First-principles data

PBEsol on HSE06 geometries predicts that hydrogen in an interstitial position in ordered Hf₀.₅Zr₀.₅O₂ [Pc, monoclinic] (polar orthorhombic phase, Hf and Zr in alternate (001) planes, charge 0, spin 1/2, about C1 symmetry, nucleus: Zr with 7 O at 2.05 to 2.25 Å, 3.53 Å from the atom with the most spin) (remark: not checked against measurements; this charge is never the stable one) has a quadrupole coupling eQVzz/h of ⁹¹Zr of -21.6 MHz.

r2SCAN on HSE06 geometries gives carbon in an interstitial position in baddeleyite (O₂Zr) (charge -1, spin 1/2, about C1 symmetry, nucleus: Zr with 7 O at 2.13 to 2.33 Å and 1 C at 2.19 Å, 2.19 Å from the atom with the most spin) (remark: this charge is never the stable one) a quadrupole coupling eQVzz/h of ⁹¹Zr of -21.2 MHz and a net spin on the atom (in its Voronoi cell) of 0.026 electrons.